Computed values

LDA run on hafnium titanium silicide HfTi3Si8 (Amm2), -3% biaxial (100) strain at constant perpendicular cell length finished: density of states within about 0.4 eV of the Fermi energy = 0.253 states/eV per atom